Calculated properties

rutile GeO$_2$ (space group P4$_2$/mnm, no. 136), substitutional cadmium impurity at the germanium site ($\mathrm{Cd_{Ge}}$), charge -1, spin 1/2, about D2h symmetry, nucleus: Ge with 6 O at 1.87 to 1.91 Å, 5.76 Å from the atom with the most spin, mean of 2 alike
functional: PBEsol on HSE06 geometries
remark: the isotropic part lacks core polarization
isotropic ⁷³Ge hyperfine coupling a: 0.70 MHz
axial ⁷³Ge hyperfine coupling b (A∥ = a + 2b): -0.02 MHz

diamond-cubic Ge (space group Fd$\bar{3}$m, no. 227), substitutional mercury impurity ($\mathrm{Hg_{Ge}}$), at the measured lattice, charge 0, spin 1, about C3v symmetry, nucleus: Ge with 4 Ge at 2.45 Å, 6.19 Å from the atom with the most spin, mean of 6 alike
functional: r2SCAN on HSE06 geometries
remark: the ground state is unsure; probably depends on the cell's size; sensitive to the k-mesh; the isotropic part lacks core polarization
isotropic ⁷³Ge hyperfine coupling a: -2.48 MHz
axial ⁷³Ge hyperfine coupling b (A∥ = a + 2b): -1.05 MHz

zincblende Si$_{0.5}$Ge$_{0.5}$, substitutional phosphorus impurity at the silicon site adjacent to a substitutional phosphorus impurity at the germanium site ($\mathrm{P_{Si}}$–$\mathrm{P_{Ge}}$), an ordered alloy, charge +1, spin 1/2, about C3v symmetry, nucleus: Ge with 4 Si at 2.40 Å, 5.98 Å from the atom with the most spin, mean of 3 alike
functional: HSE06
remark: the isotropic part lacks core polarization
isotropic ⁷³Ge hyperfine coupling a: -7.97 MHz
axial ⁷³Ge hyperfine coupling b (A∥ = a + 2b): -0.51 MHz

m-ZrO$_2$, oxygen self-interstitial adjacent to a substitutional germanium impurity at the zirconium site ($\mathrm{O_{i}}$–$\mathrm{Ge_{Zr}}$), charge +1, spin 1/2, about C1 symmetry, nucleus: Ge with 6 O at 1.84 to 1.97 Å, part of the defect, 2.69 Å from the atom with the most spin
functional: HSE06
remark: the isotropic part lacks core polarization
isotropic ⁷³Ge hyperfine coupling a: 6.51 MHz
axial ⁷³Ge hyperfine coupling b (A∥ = a + 2b): -0.14 MHz